When TaV3Te8 (space group P-6m2, No. 187) is calculated with r²SCAN+rVV10, the formation energy is -0.41 eV/atom.

When Ag2MgSiSe4 (space group I-42m, No. 121) is calculated with DFT-HSE06, the formation energy is -0.63 eV/atom.

We ran r²SCANh on AgZnInSe3 (space group Cm, No. 8) and found that its formation energy is -0.67 eV/atom.

When Sc2RuCu (space group P4/mmm) is calculated with r²SCAN+rVV10, the formation energy is -0.48 eV/atom.

When hR24-WB3 is calculated with DFT-r2SCAN, the formation energy is -0.32 eV/atom.

When SrY2Se3 (space group P-3m1, No. 164) is calculated with DFT-r2SCAN, the formation energy is -2.12 eV/atom.

We ran DFT-r2SCAN on spinel Lu2MnS4 and found that its formation energy is -1.99 eV/atom.

We ran r²SCANh on NaCu15Ga16Te16S16 (space group P1, No. 1) and found that its formation energy is -0.56 eV/atom.

When Hg4SeS3 (space group Pmn21) is calculated with DFT-r2SCAN, the formation energy is -0.22 eV/atom.

We ran DFT-r2SCAN on Ba2NbVO6 (space group I4/mmm, No. 139) and found that its formation energy is -3.12 eV/atom.

When CrMnCoSi (space group F-43m, No. 216) is calculated with DFT-r2SCAN, the formation energy is -0.24 eV/atom.

When BaYb2O4 (space group Pnma, No. 62) is calculated with DFT-r2SCAN, the formation energy is -3.29 eV/atom.

When InAsO3 (space group R3m, No. 160) is calculated with r²SCAN+rVV10, the formation energy is -1.55 eV/atom.

When HfTi3N2 (space group Amm2) is calculated with DFT-r2SCAN, the formation energy is -1.42 eV/atom.

We ran r²SCAN+rVV10 on SrSn3Se4 (space group Pm, No. 6) and found that its formation energy is -0.93 eV/atom.

We ran DFT-r2SCAN on BiCd2AlO6 (space group R3, No. 146) and found that its formation energy is -1.67 eV/atom.

When PtAu (space group R-3m, No. 166) is calculated with DFT-r2SCAN, the formation energy is 0.03 eV/atom.

When Sr10Bi4O3 (space group I4/mmm, No. 139) is calculated with DFT-r2SCAN, the formation energy is -1.68 eV/atom.

We ran DFT-r2SCAN on Y7Al24NbO48 (space group P1, No. 1) and found that its formation energy is -3.38 eV/atom.

When Sm3RuGa3 (space group C2/m, No. 12) is calculated with r²SCAN+rVV10, the formation energy is -0.65 eV/atom.

When Ca2NF (space group R-3m) is calculated with DFT-r2SCAN, the formation energy is -2.26 eV/atom.

We ran DFT-r2SCAN on TiAs (space group Fm-3m, No. 225) and found that its formation energy is -0.96 eV/atom. In the lab, TiAs (P63/mmc) shows a formation enthalpy of -35.8 kcal/mol (298 K).

When Sr2Cu3Ge5 (space group Ibam, No. 72) is calculated with DFT-r2SCAN, the formation energy is -0.36 eV/atom.

We ran r²SCANh on CuPdAsSe2 (space group P21/c, No. 14) and found that its formation energy is -0.20 eV/atom.

We ran DFT-r2SCAN on YSc3O6 (space group P21/m, No. 11) and found that its formation energy is -3.83 eV/atom.

We ran DFT-r2SCAN on Pr2H4Te (space group R-3m, No. 166) and found that its formation energy is -0.97 eV/atom.

We ran r²SCAN+rVV10 on Bi2I4O13 (space group P212121, No. 19) and found that its formation energy is -0.68 eV/atom.

When LiBC (space group P63/mmc, No. 194) is calculated with r²SCAN+rVV10, the formation energy is -0.45 eV/atom.

When LaSeS5 (space group P1, No. 1) is calculated with r²SCAN+rVV10, the formation energy is -0.73 eV/atom.

When Al2VO5 (space group Cmcm) is calculated with DFT-HSE06, the formation energy is -2.92 eV/atom.

We ran DFT-r2SCAN on Np3Si5 (space group P-62m) and found that its formation energy is -0.55 eV/atom.

We ran DFT-r2SCAN on NdFe5Ga7 (space group Imm2) and found that its formation energy is -0.26 eV/atom.